Crystal	Symmetry	Case	Theory	Result	expt.
Hf2TiSSe5	Cm	substitutional P on the Se site (P_{Se}) (site 5 of 5), 1/15 substitution	r2SCAN+D3(BJ)	unit-cell edge length a 13.61 angstrom; unit cell dimension b 3.659 angstrom; unit-cell parameter c 8.736 angstrom; avg. dopant–NN distance (3 neighbors) 2.454 angstrom; relative change in volume per atom -1.883 %	-
CaFAt	-	substitutional Na on the Ca site (Na_{Ca}) in a sheet, 1/8 substitution	DFT (r2SCAN)	unit-cell edge length a 4.028 angstrom; height difference Δz between the highest and lowest atoms 6.184 angstrom; avg. dopant–NN distance (4 neighbors) 2.402 angstrom; areal strain based on area per atom -1.834 %	-
rutile-type WO2	-	-	DFT (r2SCAN)	unit-cell edge length a 4.980 angstrom; unit-cell parameter c 2.684 angstrom; volumetric mass density 10.77 g/cm3; ⟨d_NN⟩ 1.969 angstrom; average distance from W to its 6 nearest neighbors 2.025 angstrom	WO2 (P21/c): density 10.8 g/cm³
Rb2AgBiCl6	I4/m	substitutional O on the Cl site (O_{Cl}) (4-fold site), 1/18 substitution	DFT (r2SCAN)	unit-cell edge length a 7.280 angstrom; unit-cell parameter c 10.98 angstrom; avg. dopant–NN distance (2 neighbors) 2.103 angstrom; relative change in volume per atom -3.687 %	-